Calculated properties

With HSE06 fit to orders, we obtain for Co₂AlRh₃S₈ (R-3m) (transition: Néel) a Néel temperature in the mean-field approximation from a fit to HSE06 energies of magnetic configurations of 92 K, a Curie-Weiss temperature from HSE06 energy mapping of -135 K, a magnon band width W_mag (HSE06 fit to spin configurations) of 19 meV and a spin-wave velocity v_sw from exchange constants fitted to magnetic orders in HSE06 of 10.8 km/s.